LAK run on MnAuSb (No. 119) finished: net magnetic moment μ = 0.00 Bohr magnetons per atom
r²SCAN run on FeBe3RbF9 (No. 1) finished: net magnetic moment μ = 0.29 Bohr magnetons per atom
GGA-PBE run on Ni3Co3Fe2 (No. 115) finished: net magnetic moment μ = 1.51 Bohr magnetons per atom
SCAN run on MnLiO2 (No. 2) finished: net magnetic moment μ = 0.00 Bohr magnetons per atom
vdW-DF2 run on ReWS3Te (No. 156) finished: net magnetic moment μ = 0.00 Bohr magnetons per atom
HSEsol run on Sr2HfRuO6 (P4/mmm) (remark: doubtful: the run may have ended in a false, metastable or unconverged electronic or spin state) finished: net magnetic moment μ = 0.10 Bohr magnetons per atom
PBE+U run on VCa3NaO6 (No. 167) finished: net magnetic moment μ = 0.00 Bohr magnetons per atom
WC run on NiPt2Co (No. 156), -1.5% biaxial strain in the (0001) plane finished: net magnetic moment μ = 0.78 Bohr magnetons per atom
GGA-PBE run on Ni3Pt (No. 12), -1% uniaxial strain along [010] finished: net magnetic moment μ = 0.55 Bohr magnetons per atom [observed: unstrained Ni0.75Pt0.25 (alloy): saturation moment per atom 0.44 μB]
revPBE run on PbRuO3 (Pm-3m) finished: net magnetic moment μ = 0.36 Bohr magnetons per atom
AM05 run on Fe3O4 (No. 216) finished: net magnetic moment μ = 1.20 Bohr magnetons per atom [observed: Fe3O4 (Fd-3m): saturation moment per atom 0.586 μB (approximate)]
PW91 run on InV3O6 (No. 146), on the lattice of V3GaO6 finished: net magnetic moment μ = 0.20 Bohr magnetons per atom
GGA-PBEsol run on MnO2 (No. 205), spins ferromagnetic finished: net magnetic moment μ = 1.00 Bohr magnetons per atom
revPBE run on Co2CuAl (Pmmm), on the lattice of Ta2CuAl finished: net magnetic moment μ = 0.73 Bohr magnetons per atom
GGA-PBE run on CaMn4Al8 (I4/mmm) finished: net magnetic moment μ = 0.00 Bohr magnetons per atom
PBE+U run on Sr3Ni2O5 (Immm) finished: net magnetic moment μ = 0.20 Bohr magnetons per atom